Calculated properties

CH2C adsorbed on RhAl(110) exposing both Al and Rh atoms / optB88-vdW//rev-vdW-DF2 (remark: the same calculation in rev-vdW-DF2 missed its lab check) / formation energy with CH4(g) and H2(g) as reference states: 2.64 eV